ZnGaInO4 [#10], Va(O)–Si(Ga), ordered rows of Ga and Zn, defect charge +1, C1 (pseudo-Cs) symmetry by HSE06 at r2SCAN's lattice => average distance between the defect Si atom and 4 neighboring O atoms 1.645 Å
amorphous InGaZnO_x (In/Ga/Zn molar ratio 4/1/1), O atom (bonded to 3 In; 1.95 Å from the defect) at interstitial H (charge +1; as a hydroxyl; nearest metals In at 2.7 Å, In at 2.7 Å, In at 2.8 Å, In at 3.0 Å and In at 3.1 Å) by r2SCAN (remark: such values missed their lab check; a learned potential made the glass; the structure isn't a minimum in HSE06; includes a lasting rearrangement of the glass) => oxygen-17 quadrupolar coupling C_Q 4.30 MHz, asymmetry parameter η of the electric field gradient tensor 0.65
bare RuAl(110), surface Ru atom (bonded to 6 Al and 4 Ru, and to 2 C of the adsorbate; 0.1 Å above the adsorbate-free surface's top heavy atom; one of 2 alike) beside intact adsorbed pyrrole, coverage 1.00 per nm² by RPBE ΔSCF on r2SCAN+rVV10 geometries (remark: its lab check passed, but had no case like this) => Ru 3d5/2 BE shift from the substrate signal 0.25 eV
stepped Si(001)-(2×1) (rebonded SB steps, otherwise clean), reaction SiH2Cl* → SiHCl* + H* (decomposition of an adsorbed fragment; the group's H moves to a surface Si atom that is two bonds from its site, and its Si atom bonds to a surface Si atom that is bonded to its site) at two neighbouring rebonded atoms at a step's foot (Si-SiH2Cl and Si-Cl), periodic surface cell, 4.73 nm² by r2SCAN+rVV10 (remark: this method missed its lab check on barriers; a bare dimer is flat rather than buckled in some state; the steps were kept buckled, though a level form with spins is lower in some methods) => barrier height 0.72 eV, reverse barrier height E_b,rev 1.40 eV, effective energy barrier (largest climb from any state to any later state on the path) 0.72 eV
gas-phase elimination of an atomic fluorine anion from IrH2F⁻ to leave IrH2 by ωB97M-V//ωB97X-D3(BJ) (remark: not checked against measurements) => dissociation energy D_0 3.00 eV
amorphous In-Ga-Zn oxide (In:Ga:Zn = 1:1:2), Zn atom (bonded to 4 O; 2.56 Å from the defect) at an O vacancy holding two H (charge +2; as one H on metal and a hydroxyl; the missing O was bonded to 1 In, 1 Ga and 2 Zn; nearest metals In at 2.0 Å, Zn at 2.2 Å, Zn at 2.4 Å, Ga at 2.6 Å and Zn at 3.5 Å) by LAK on r2SCAN geometries (remark: such values missed their lab check; a learned potential made the glass; includes a lasting rearrangement of the glass) => ⁶⁷Zn quadrupolar coupling constant C_Q -19.7 MHz
aqueous [WO(OH)2(H2O)3]²⁺ ion, distorted octahedral, S = 0 by ωB97M-V/SMD//B3LYP-D4 with no outer waters => W partial atomic charge (IAO) 2.18 e, average intrinsic atomic orbital (IAO) charge per OH ligand -0.22 e, IAO charge on the oxo ligand -0.49 e, mean IAO fragment charge per aquo ligand 0.25 e, IAO charge on the most positive H 0.472 e
Bi3In5 [#140], DFT-r2SCAN optimised crystal structure by r2SCAN with spin–orbit coupling + Boltzmann transport with a constant mean free path (remark: not checked against measurements; without dispersion, so weakly bound layers or chains may lie too far apart) => orbital MR (B ⊥ I, Bλ = 100 T nm, three-axis average) 5.1 %, orbital MR (B ⊥ I, Bλ = 1000 T nm, three-axis average) 110 %, orbital contribution to the longitudinal magnetoresistance at Bλ = 100 T nm, averaged over x, y and z 2.7 %, orbital contribution to the longitudinal magnetoresistance at Bλ = 1000 T nm, averaged over x, y and z 36 %